Calculated properties

Cl on S's site with added H (charge +2; 0.6 Å into the monolayer MoS2 from the interface; nearest its centre are Cl at 1.5 Å, H at 1.5 Å and O at 1.9 Å) in a stack of amorphous HfO2 on monolayer MoS2 was studied in PBEsol on HSE06+D3(BJ) geometries (remark: atoms' shifts narrowly missed their lab check; one small model of the interface), where its defect-induced initial-state Mo 3d core-level shift for one atom 3.2 Å from the defect center equals 0.66 eV, its defect-induced initial-state Mo 3d core-level shift for one atom 3.9 Å from the defect center equals 0.65 eV, its defect-induced initial-state S 2p core-level shift for one atom 3.9 Å from the defect center equals 0.40 eV, its defect-induced initial-state Hf 4f core-level shift for one atom 4.0 Å from the defect center equals 0.50 eV, its defect-induced initial-state O 1s core-level shift for one atom 4.0 Å from the defect center equals 0.23 eV and its defect-induced initial-state O 1s core-level shift for one atom 4.1 Å from the defect center equals 0.23 eV. Si on Mo's site (0.4 Å into the electrode from the electrode's outer plane; nearest its centre are Si at 0.0 Å, Mo at 2.5 Å and Mo at 2.5 Å) in a stack of monoclinic HfO2(010) between Mo(110) electrodes with 5.6 more O per nm² was studied in PBEsol on r2SCAN geometries (remark: atoms' shifts narrowly missed their lab check; one small model of the interface; includes a wider rearrangement of the stack), where its mean initial-state Mo 3d core-electron binding energy shift (ΔCEBE) induced by the defect on 2 atoms lying 2.5 Å from its centre equals -0.12 eV, its defect-induced chemical shift of the molybdenum 3d binding energy (initial state, one atom, lower-valued of 2 environments at 2.6 Å from the defect centre) equals 0.03 eV, its initial-state ΔBE(Mo 3d) due to the defect (single atom, higher ΔBE of 2 site types 2.6 Å from defect center) equals 0.11 eV, its defect-induced initial-state Mo 3d core-level shift for one atom 2.7 Å from the defect center equals -0.11 eV, its defect-induced initial-state O 1s core-level shift for one atom 2.8 Å from the defect center equals -0.35 eV and its mean initial-state Mo 3d core-electron binding energy shift (ΔCEBE) induced by the defect on 2 atoms lying 2.8 Å from its centre equals 0.05 eV.